Calculated properties

a free-standing (101) film of 6 cation layers cut from polar orthorhombic (Pca21) ZrO2, polar axis c, with 1 × (OH⁻ added on the positive face and H⁺ added on the negative face) per 37 Å² cell by r2SCAN+rVV10 (remark: not checked against measurements) => change from the bulk in the spacing between cation layers 1 and 2 (counted from the polarization's positive face) -9.6 %, change from the bulk in the spacing between cation layers 2 and 3 (counted from the polarization's positive face) 1.6 %, change from the bulk in the spacing between cation layers 3 and 4 (counted from the polarization's positive face) -1.1 %, change from the bulk in the spacing between cation layers 4 and 5 (counted from the polarization's positive face) 4.8 %, change from the bulk in the spacing between cation layers 5 and 6 (counted from the polarization's positive face) -10.8 %
substrate-free Hf0.5Zr0.5O2 film 8 cation layers thick, cut parallel to the (101) plane of the tetragonal P42/nmc crystal, hkl relative to a 3.6 Å × 3.6 Å × 5.2 Å cell, alternating Hf and Zr cation planes, each surface covered with 4 H2O per 45 Å² cell by r2SCAN+rVV10 (remark: not checked against measurements) => change from the bulk in the spacing between cation layers 1 and 2 (counted from the surface, mean of both faces) 1.1 %, change from the bulk in the spacing between cation layers 2 and 3 (counted from the surface, mean of both faces) 0.3 %, change from the bulk in the spacing between cation layers 3 and 4 (counted from the surface, mean of both faces) 0.1 %, change from the bulk in the spacing between cation layers 4 and 5 (counted from the surface, mean of both faces) 0.1 %
unsupported 5-cation-layer (111) slab cleaved from ferroelectric o-HfO2 (Pca21), 1×2 slab, polar c axis, OH⁻ and H⁺ adsorbed on the positive and negative faces respectively, 1 of each per 90 Å² cell by r2SCAN+rVV10 (remark: not checked against measurements) => change from the bulk in the spacing between cation layers 1 and 2 (counted from the polarization's positive face) 0.5 %, change from the bulk in the spacing between cation layers 2 and 3 (counted from the polarization's positive face) 0.2 %, change from the bulk in the spacing between cation layers 3 and 4 (counted from the polarization's positive face) 0.3 %, change from the bulk in the spacing between cation layers 4 and 5 (counted from the polarization's positive face) -0.2 %